optB88-vdW//rev-vdW-DF2 run on (C2H5)C5H5(a) → (C2H5)C5H4(a) + H(a) on iridium (211), EtCpH: 1-ethylcyclopentadiene (remark: not checked against measurements) finished: surface reaction energy ΔE, each adsorbate in its own cell = -0.24 eV
optB88-vdW//rev-vdW-DF2 run on reaction H2O* + I* → HI* + OH* on the Al/Co-terminated CoAl(110) surface (remark: not checked against measurements) finished: surface reaction energy ΔE, each adsorbate in its own cell = 1.06 eV
optB88-vdW//rev-vdW-DF2 run on H loss from SiHN(C(CH3)(NCH3))(CH3)* to give SiN(C(CH3)(NCH3))(CH3)* + H* on the Co(0001) facet (remark: not checked against measurements) finished: surface reaction energy ΔE, each adsorbate in its own cell = -0.14 eV
rev-vdW-DF2 on r2SCAN+rVV10 geometries run on hydrogenated amorphous silicon carbide (SiC:H) with 42% H (modelled as Si40C44H60), reaction Si-CH3 + H2 → Si-H + CH4 of one molecule with one Si-CH3 bond, at one 1.86 Å bond picked as typical, with the attacked Si bonded to 4 C, and the leaving C to 3 H and 1 Si at angles of 107°, 113° and 114° to the bond (remark: the same calculation in r2SCAN+rVV10 missed its lab check on reaction energies; the glass is a bond-switching model) finished: reaction energy E_rxn (w.r.t. the isolated molecule and bare glass, by-product outgassed, negative if downhill) = -0.21 eV
r2SCAN+rVV10//rev-vdW-DF2 run on dissociation of adsorbed Ta(CH3O)(NH) to adsorbed Ta(CH3O) and NH on N-terminated ε-TaN(10-11) (remark: this method puts whole depositions too far uphill) finished: surface reaction energy ΔE, each adsorbate in its own cell = 0.28 eV
HSE06-D3(BJ)//r2SCAN+rVV10 run on methyl-terminated amorphous SiO2 with residual OH (2.8 Si-CH3 and 1.4 OH per nm²), a model of SiOCH, reaction O-H* + MoO2Cl2 → O-MoO2Cl* + HCl at a full inhibitor layer of butylphosphonic acid (bound by BuPO3H2 + OH* → PC4H10O3* + H2O; 0.7 per nm²), lateral cell area: 1.45 nm² (remark: not checked against measurements; one patch of a glass that a learned potential made; the separated products may be too high; the slab may have a lower form) finished: overall reaction energy, separated reactants to separated products = 0.31 eV
RPBE//r2SCAN+rVV10 run on Si(100)-(2×1):Cl with one Cl on each dimer atom, etch step (*Si)SiCl3 + Cl(g) → *Si• + SiCl4(g) (Cl• breaking the last Si-Si back bond; once the site has reacted with 2 Cl2), lateral cell area of 1.18 nm² (remark: not checked against measurements; includes the strain of a crowded layer; its electronic state is in doubt; without the halogen atom's spin-orbit coupling) finished: E(adsorbed products) − E(separated reactants) = -5.76 eV
RPBE//r2SCAN+rVV10 run on clean Si(001)-2×1, strained by +1.5% in its plane, reaction In (second layer) + Si (top layer) → In (top layer) + Si (second layer) (direct exchange between the top two layers; the two bonded atoms swap places directly, with no adatom or vacancy to help), 2.44 nm² cell (remark: not checked against measurements) finished: reaction energy (negative = exothermic) = -0.58 eV
r2SCAN+rVV10//rev-vdW-DF2 run on conversion of the ring species cyclo[CH2CH2CH2CH2CHCH]* to cyclo[CH2CH2CH2CHCHCH]* with release of H* onto W(110) (remark: not checked against measurements) finished: surface reaction energy ΔE, each adsorbate in its own cell = -0.61 eV
RPBE//rev-vdW-DF2 run on *MoO(NH)Cl3 → *MoO(HCl)NCl2 on β-Mo2N(001) (Mo/N termination) (remark: this method puts whole depositions too far uphill) finished: surface reaction energy ΔE, each adsorbate in its own cell = 1.32 eV
rev-vdW-DF2 run on elementary step SiCl2F2* + * → SiCl2F* + F* on NbSi2(10-12) with Si termination (remark: not checked against measurements) finished: surface reaction energy ΔE, each adsorbate in its own cell = -0.48 eV
RPBE//rev-vdW-DF2 run on reaction Al(Cp)* → Al* + (Cp)* on Al/Ir-terminated IrAl(110) (remark: this method puts whole depositions too far uphill) finished: surface reaction energy ΔE, each adsorbate in its own cell = 1.13 eV
RPBE//rev-vdW-DF2 run on formation of SiCl3* and iPr-amd* from SiCl3N(C(CH3)(NCH(CH3)2))(CH(CH3)2)* on the NiSi(111) surface terminated by Ni and Si atoms, iPr-amd: N,N'-diisopropylacetamidinate (remark: not checked against measurements; a lower, chelated state may have been missed) finished: surface reaction energy ΔE, each adsorbate in its own cell = -1.68 eV
r2SCAN+rVV10//rev-vdW-DF2 run on decomposition of surface-bound cyclo[C(C(CH)(CH3))CCHC(CH3)(O)CHCH] to adsorbed cyclo[C(C(C)(CH3))CCHC(CH3)(O)CHCH] and adsorbed H over Ru(10-11) (remark: not checked against measurements) finished: surface reaction energy ΔE, each adsorbate in its own cell = -0.29 eV
r2SCAN+rVV10//rev-vdW-DF2 run on reaction Sc(cyclo[C(CH2)CHCHCHCH])* → Sc* + cyclo[C(CH2)CHCHCHCH]* on Al/Sc-terminated Al3Sc(111) precovered with 12.1 N per nm², simulation cell of 1.16 nm² in the surface plane (remark: this method puts whole depositions too far uphill; the surface itself rearranges; the layer rearranges into a lower form than its reference; the layer rearranges into a higher form than its reference, and a lower one may exist; the layer has a lower arrangement that the search missed; may include a further rebuilding of the surface) finished: surface reaction energy ΔE, each adsorbate in its own cell = -0.36 eV
PBE0-D3(BJ) on r2SCAN+rVV10 geometries run on amorphous SiOCN with 11% H (modelled as Si40O40N18C10H14), reaction Si-N + HCl → Si-Cl + H-N of one molecule with one Si-N bond, lowest found in a search over such bonds (remark: the same calculation in r2SCAN+rVV10 missed its lab check on reaction energies; the glass is a bond-switching model) finished: net reaction energy E_rxn (reference: molecule in vacuum and empty glass matrix, negative values favorable) = -1.12 eV
optB88-vdW//rev-vdW-DF2 run on *Ti(NH3)I4 → *Ti(NH3)I3 + *I on the N/Ti-terminated TiN(100) facet (remark: this method puts whole depositions too far uphill) finished: surface reaction energy ΔE, each adsorbate in its own cell = 0.20 eV
rev-vdW-DF2 run on C–Si bond cleavage in chemisorbed SiC, leaving C and Si adatoms on Mo(110) (remark: not checked against measurements) finished: surface reaction energy ΔE, each adsorbate in its own cell = -0.35 eV
r2SCAN+rVV10 run on a-TiO2 (4.1 OH/nm²), reaction Si(nPr)(OMe)3 → Si(nPr)(OMe)2* + OMe* (Si(nPr)(OMe)3 = trimethoxy(propyl)silane), lateral cell area: 1.46 nm² (remark: not checked against measurements; one patch of a glass that a learned potential made) finished: reaction energy with the products still adsorbed, referenced to the separated reactants = -1.61 eV
optB88-vdW//r2SCAN+rVV10 run on a-HfO2 (6.7 OH/nm²), reaction O-H* + Hf(NMe2)4 → O-Hf(NMe2)3* + HNMe2 (Hf(NMe2)4 = tetrakis(dimethylamido)hafnium) at a full inhibitor layer of 1,2,4-triazole (bound by triazole + OH* → C2H2N3* + H2O; 4.2 per nm²), less one molecule per cell,, lateral cell area: 1.19 nm² (remark: not checked against measurements; one patch of a glass that a learned potential made) finished: reaction energy with the products still adsorbed, referenced to the separated reactants = -1.83 eV, overall reaction energy, separated reactants to separated products = -1.43 eV
r2SCAN+rVV10 run on Si0.5Ge0.5(100)-(2×1):H (1 H per dimer atom), reaction Si-H* + Ge2H6 → Si-GeH2(GeH3)* + H2, lateral cell area: 1.22 nm² (remark: not checked against measurements; one random arrangement of the alloy) finished: reaction energy with the products still adsorbed, referenced to the separated reactants = -0.52 eV, overall reaction energy, separated reactants to separated products = -0.47 eV, gaseous product desorption energy = 0.05 eV
optB88-vdW//rev-vdW-DF2 run on breakdown of AlH(CH3)2 already adsorbed on Al/Ni-terminated NiAl(110) into AlH(CH3)* and CH3* (remark: this method puts whole depositions too far uphill) finished: surface reaction energy ΔE, each adsorbate in its own cell = 0.39 eV
rev-vdW-DF2 run on N(CH3)2* + SiCl3* formation from SiCl3N(CH3)2* on the (210) plane of TiSi with a terminating Si layer (unit cell edges b < c < a) (remark: not checked against measurements) finished: surface reaction energy ΔE, each adsorbate in its own cell = -1.00 eV
RPBE//rev-vdW-DF2 run on cyclo[CH2CHCHCHCHCHCHCH]* + O* → cyclo[CCHCH2CHCHCHCHCH]* + OH* on Cu(111) (remark: not checked against measurements) finished: surface reaction energy ΔE, each adsorbate in its own cell = 0.33 eV
r2SCAN+rVV10//rev-vdW-DF2 run on HCN(ads) → CN(ads) + H(ads) on tetragonal MoSi2(110) (Mo/Si termination) (remark: not checked against measurements) finished: surface reaction energy ΔE, each adsorbate in its own cell = 1.01 eV
rev-vdW-DF2//r2SCAN+rVV10 run on Pt (111), bare, reaction Ru(PhEt)(Et-chd) → C16H21Ru* + H* (by C-H scission; Ru(PhEt)(Et-chd) = (1-ethyl-1,4-cyclohexadiene)(ethylbenzene)ruthenium), lateral cell area: 1.07 nm² (remark: not checked against measurements; its electronic state is in doubt) finished: reaction energy from the separated reactants to the adsorbed products, with the surface annealed = -2.72 eV
optB88-vdW//rev-vdW-DF2 run on surface reaction CpH_ads → Cp_ads + H_ads on CoSi2(111) with Si termination (remark: not checked against measurements) finished: surface reaction energy ΔE, each adsorbate in its own cell = 0.14 eV
rev-vdW-DF2 run on the reaction Rh(Me-amd)(CO)2* + H* → Rh(CO)2* + HMe-amd* on Rh(111), HMe-amd: N,N'-dimethylacetamidine, Me-amd: N,N'-dimethylacetamidinate (remark: this method puts whole depositions too far uphill) finished: surface reaction energy ΔE, each adsorbate in its own cell = -0.05 eV
r2SCAN+rVV10//rev-vdW-DF2 run on reaction Rh(acac)(CO)2* → Rh(CO)2* + acac* on Al/Rh-terminated RhAl(110), acac: acetylacetonate (remark: this method puts whole depositions too far uphill) finished: surface reaction energy ΔE, each adsorbate in its own cell = -0.65 eV
rev-vdW-DF2 run on elementary step CHNH2* + * → CHNH* + H* on TaSi2(10-12) with Si termination (remark: not checked against measurements; the surface itself rearranges) finished: surface reaction energy ΔE, each adsorbate in its own cell = -0.31 eV
ωB97M-V//r2SCAN+rVV10 with a CCSD(T) cluster correction run on amorphous Si3N4 with surface densities of 4.3 NH2 and 4.3 NH per nm², reaction N-H* + PH2(tBu) → N-PH(tBu)* + H2 (PH2(tBu) = (tert-butyl)phosphine), lateral cell area: 1.16 nm² (remark: not checked against measurements; its edge-sharing tetrahedra may be unusually reactive; one patch of a glass that a learned potential made; the slab has a lower form) finished: reaction energy with the products still adsorbed, referenced to the separated reactants = -0.20 eV, overall reaction energy, separated reactants to separated products = -0.10 eV, gaseous product desorption energy = 0.10 eV
HSE06-D3(BJ)//r2SCAN+rVV10 with a CCSD(T) cluster correction run on Ge(111):Cl, reaction SiH3(g) + Cl* → SiH3Cl(g) (abstraction by a radical) at a surface Ge atom, 1.25 nm² slab cell (remark: not checked against measurements; its electronic state is in doubt) finished: reaction energy excluding product desorption (separated reactants to adsorbed products) = -1.46 eV, ΔE_des of the gaseous product = 0.36 eV